Computed values

Calculations on the (100) surface of InAl4N5 [I-4] (film 14.2 angstroms in thickness) with PBEsol+D3 yield an ionization potential of 5.79 eV.
With PET-MAD-S 1.6 (machine-learned potential), we obtain for Hf2Pd2Au [Cmcm] (remark: doubtful) a minimum optical phonon frequency ω_min at the Γ point (imaginary modes negative) of 62.83 cm-1.